First-principles data

RuNaO2 (#166), -1.5% [0001] uniaxial strain by PET-OMat-S+D3(BJ) (machine-learned potential) → energy difference ΔE with respect to the unstrained lattice 0.967 meV per atom, uniaxial normal stress (compression negative) -1.922 GPa
zinc-blende SnGe, under +0.75% shear between [110] and [001] by GFN1-xTB (tight binding) → energy difference ΔE with respect to the unstrained lattice 0.112 meV per atom, shear stress component 0.184 GPa
Sn2SSe, isolated sheet, uniaxial strain of +2.4% parallel to the shortest primitive vector by PET-OMAD-S (machine-learned potential) → energy difference ΔE with respect to the unstrained lattice 1.876 meV per atom, σ_2D (uniaxial, tensile positive) 0.585 N/m
GeSi2O6 (C2), -1.6% uniaxial strain along [001] by rigid-ion Morse (force field) → energy difference ΔE with respect to the unstrained lattice 0.853 meV per atom, uniaxial normal stress (compression negative) -1.240 GPa
Al3Ga3N5As (#8), under biaxial strain of -1% in the (001) plane by MACE-MPA-0 (machine-learned potential) → energy difference ΔE with respect to the unstrained lattice 2.047 meV per atom, mean biaxial stress (tension positive) -2.587 GPa
silica (SiO2) (#180), +3% equibiaxial strain in (0001), other strain components zero by non-SCC DFTB (tight binding) → energy difference ΔE with respect to the unstrained lattice 21.68 meV per atom, mean biaxial stress (tension positive) 8.529 GPa
Ga3Al2Sb3Bi2 (#160), under biaxial strain of +1% in the (0001) plane by PET-OMat-S (machine-learned potential) → energy difference ΔE with respect to the unstrained lattice 1.807 meV per atom, mean biaxial stress (tension positive) 0.906 GPa
TiO2 (P3221), +1.6% uniaxial strain along [1-100], other dimensions held by GFN1-xTB (tight binding) → energy difference ΔE with respect to the unstrained lattice 1.075 meV per atom, uniaxial normal stress (compression negative) 1.271 GPa
zinc-blende InP (F-43m), -1.5% uniaxial strain along [110], other dimensions held by PBEsol → energy difference ΔE with respect to the unstrained lattice 2.170 meV per atom, uniaxial normal stress (compression negative) -1.813 GPa
Ga3In2N5 (#160), under +1.5% shear between [1-100] and [11-20] by GFN1-xTB (tight binding) → energy difference ΔE with respect to the unstrained lattice 0.437 meV per atom, shear stress component 0.653 GPa
Fe2CoNi (P-6m2), -1% biaxial strain in the (11-20) plane by PET-OMat-S (machine-learned potential) → energy difference ΔE with respect to the unstrained lattice 2.803 meV per atom, mean biaxial stress (tension positive) -4.432 GPa
Hf2SiN4 (Fd-3m), +3% biaxial strain in the (111) plane, other dimensions held by PBEsol → energy difference ΔE with respect to the unstrained lattice 34.90 meV per atom, mean biaxial stress (tension positive) 15.55 GPa